Simulation summary

* fcc gold: PBEsol+D3(BJ) electronic density of states near the Fermi level (within about 0.2 eV) 0.282 states/eV per atom, ⟨vF⟩ 13.43 10⁵ m/s
* yttrium indium oxide Y3InO6 in #7: r²SCAN+D3(BJ) formation enthalpy -3.4 eV atom⁻¹
* Ge2 S1 Se2 Sn2 Te1 in #6: LDA formation enthalpy -0.3 eV atom⁻¹
* gallium aluminum nitride GaAl4N5 in #160: MACE-MPA-0 (machine-learned potential) formation enthalpy -1.3 eV atom⁻¹